Computed values

triclinic C₁₀H₁₆N₂Se₂ (space group P-1, No. 2), at 1 GPa
functional: DFT-LDA
electron effective mass: 2.46 m₀

monoclinic HfCd₄SiO₈ (space group P2/m, No. 10)
functional: r2SCAN meta-GGA
electron effective mass: 0.24 m₀

monoclinic GeCl₃F₃Si (space group C2/m, No. 12), at 2 GPa
functional: HSE06+D3
electron effective mass: 0.75 m₀

monoclinic CaH₄O₂Br₂ (space group C2/m, No. 12)
functional: SG4
electron effective mass: 0.44 m₀

MgLi2SiS4 (space group I-42m)
functional: r2SCAN-L
electron effective mass: 0.54 m₀

orthorhombic ordered Mg₀.₅Cd₀.₅Se (space group Amm2, No. 38), lattice fixed to that of MgCdTe₂
functional: r2SCAN+D3(BJ)
electron effective mass: 0.21 m₀

monoclinic GaBr₂ (space group C2/m, No. 12), at 6 GPa
functional: DFT-LDA
electron effective mass: 0.27 m₀

dreyerite (VBiO₄), +1.2% biaxial strain parallel to (001)
functional: DFT (PBEsol)
remark: doubtful
electron effective mass: 1.37 m₀

orthorhombic PbO (space group Cmce, No. 64), lattice fixed to that of SnO
functional: rev-vdW-DF2
electron effective mass: 0.29 m₀

C17H10N5O8Se4 (space group P-1)
functional: rVV10
remark: doubtful
electron effective mass: 5.97 m₀

tetragonal HgCdTl₄Si₂Te₈ (space group P-42m, No. 111)
functional: SCAN
electron effective mass: 0.18 m₀

C18H10Cl2 (space group P-1), at 2 GPa
functional: HISS
remark: doubtful
electron effective mass: 3.50 m₀

orthorhombic Al₅Sb₃Se₃ (space group Pmm2, No. 25), uniaxially strained by +2.4% along [010]
functional: HLE17
electron effective mass: 0.22 m₀

Ca4Bi2O (space group I4/mmm)
functional: HSE06 hybrid DFT
electron effective mass: 0.24 m₀

hexagonal BiF₃ (space group P6₃/mmc, No. 194)
functional: rSCAN
electron effective mass: 1.90 m₀

monoclinic C₁₀H₁₀O₂S₂ (space group C2/c, No. 15)
functional: rVV10
electron effective mass: 2.59 m₀

nitronium nitrate (N2O5) (space group P63/mmc), at 0.5 GPa
functional: r2SCAN+D3(BJ)
electron effective mass: 8.02 m₀

Mg3ZnPb2S4Se2 (space group P1), +0.75% biaxial strain in the (001) plane
functional: DFT (PBEsol)
electron effective mass: 0.59 m₀

monoclinic GeTiO₄ (space group C2, No. 5)
functional: DFT-LDA
electron effective mass: 3.30 m₀

rhombohedral BiCuRb₂Cs₃Sb (space group R3m, No. 160)
functional: HSE06 hybrid DFT
electron effective mass: 0.18 m₀

tetragonal Na₂Cs₃Cl₃IBr (space group I-4m2, No. 119)
functional: DFT (PBEsol)
electron effective mass: 0.41 m₀

lithium niobate-type ZnGeO₃
functional: PBEsol+D3
electron effective mass: 0.22 m₀

MgZnSe2 (space group P3m1), +3% uniaxial strain along [0001]
functional: vdW-DF-C09
electron effective mass: 0.13 m₀

monoclinic AuAsO₂ (space group C2/m, No. 12)
functional: r2SCAN meta-GGA
electron effective mass: 0.41 m₀